Computed values

monoclinic SrRuO₄F (space group C2/m) by r2SCAN -> density 3.72 g/cc